Computed values

At the r²SCAN+rVV10 level, SF$_{6}$ adsorbed on freestanding monolayer h-BN (molecularly adsorbed at 0.74 per nm²) shows a shortest nonbonded distance from adsorbate F to surface B of 3.12 Å and a largest change in S-F bond length on adsorption of -0.001 Å.